First-principles data

Ga5AlN6 (space group P31m) (+1.5% biaxial strain in the (0001) plane) was studied in GGA-PBEsol, where its (0001) out-of-plane strain equals -0.727 %.

cubic barium stannate (space group Pm-3m) ([001] axis strained uniaxially by -1.5%) was studied in GGA-PBE (remark: doubtful), where its harmonic mean of the directional hole effective masses equals 1.011 m_0.

Within WC, a free-standing 2D crystal of Pt1 S4 Sn1 (using the SnPtSe4 cell parameters) is found to have a CBM depth below vacuum of 4.9 eV.

Ba1 Hf2 O6 Pb1 (space group P4/mmm) (sheared by +5.4% between the [100] and [001] axes) was studied in r²SCAN, where its average nearest-neighbor distance equals 2.222 Å, its shortest center-to-vertex distance in the O coordination polyhedron equals 2.051 Å and its longest O bond length in the first coordination shell equals 2.091 Å.